DFT results

r²SCAN+rVV10 predicts that GaCoEr [Pnma] (remark: 4f moments left out) has a total magnetic moment per atom of 0.00 μ_B/atom.